DFT results

r2SCAN+U gives ordered Sr₂FeW₀.₂Mo₀.₈O₆ in No. 2 an electron DOS effective mass of 3.6 mₑ, an electron effective density of states (Nc) at room temperature of 1.7e+20 cm^-3, an energy of the next same-spin conduction band above the lowest conduction band of 0.05 eV, a mh* of 4.4 mₑ, a m*_DOS,h of 4.4 mₑ and a VB effective density of states at room temperature of 2.4e+20 cm^-3.
r2SCAN+rVV10 predicts that Na3UGe2Se6 in C2/m has an electron DOS effective mass of 7.0 mₑ, an electron effective density of states (Nc) at room temperature of 4.7e+20 cm^-3, an energy of the next same-spin conduction band above the lowest conduction band of 0.01 eV, a mh* of 1.0 mₑ, a m*_DOS,h of 2.5 mₑ and a VB effective density of states at room temperature of 1e+20 cm^-3.